Calculations on K3NiVO4 (Cmcm, no. 63) with PBE+U yield a unit-cell parameter a of 6.239 angstrom, a b of 9.470 angstrom and a unit-cell edge length c of 10.82 angstrom.
With GGA-PBEsol, we obtain for ZrTa8AlC6 (P-6m2, no. 187) ((0001) biaxial strain, ε = -1.6%) a unit-cell parameter a of 3.062 angstrom, a unit-cell edge length c of 25.13 angstrom, a volumetric mass density of 13.33 g cm⁻³, a mean distance to the closest neighbouring atom of 2.267 angstrom, a shortest center-to-vertex distance in the Al coordination polyhedron of 2.861 angstrom and a maximum distance from Al to its first-shell neighbors of 3.062 angstrom.
With GGA-PBEsol, we obtain for Fe4PtPdNi2 (Pmm2) (-3% biaxial strain in the (100) plane) a unit-cell parameter a of 3.747 angstrom, a b of 3.545 angstrom, a unit-cell edge length c of 7.125 angstrom, a volumetric mass density of 11.27 g cm⁻³, a mean distance to the closest neighbouring atom of 2.500 angstrom and a shortest center-to-vertex distance in the Ni coordination polyhedron of 2.485 angstrom.
Calculations on KNaTa2O6 (P4/mmm, no. 123) ((110) biaxial strain, ε = +1.2%) with GGA-PBE yield a unit-cell parameter a of 4.012 angstrom, a unit-cell edge length c of 8.102 angstrom, a volumetric mass density of 6.621 g cm⁻³, a mean distance to the closest neighbouring atom of 2.170 angstrom, a shortest center-to-vertex distance in the O coordination polyhedron of 2.005 angstrom and a maximum distance from O to its first-shell neighbors of 2.047 angstrom.
With GGA-PBE, we obtain for Fe2RuPd2Ni3 (Pmm2, no. 25) ((010) biaxial strain, ε = +1.5%) a unit-cell parameter a of 3.784 angstrom, a b of 3.745 angstrom, a unit-cell edge length c of 7.311 angstrom, a volumetric mass density of 9.643 g cm⁻³, a mean distance to the closest neighbouring atom of 2.558 angstrom and a shortest center-to-vertex distance in the Ni coordination polyhedron of 2.503 angstrom.
With PBE+U, we obtain for Rb4MgFe3F12 (C222, no. 21) a unit-cell parameter a of 8.422 angstrom, a b of 16.86 angstrom and a unit-cell edge length c of 4.221 angstrom.
With r²SCAN, we obtain for KSnO3 (P4mm, no. 99) a unit-cell parameter a of 3.781 angstrom, a unit-cell edge length c of 5.776 angstrom, a volumetric mass density of 4.138 g cm⁻³, a mean distance to the closest neighbouring atom of 2.153 angstrom, a shortest center-to-vertex distance in the Sn coordination polyhedron of 1.944 angstrom and a maximum distance from Sn to its first-shell neighbors of 2.027 angstrom.
Calculations on HgGeSe2 (Pmn21, no. 31) with GGA-PBEsol yield a unit-cell parameter a of 3.916 angstrom, a b of 4.560 angstrom, a unit-cell edge length c of 10.51 angstrom, a volumetric mass density of 7.629 g cm⁻³, a mean distance to the closest neighbouring atom of 2.484 angstrom and a shortest center-to-vertex distance in the Se coordination polyhedron of 2.418 angstrom.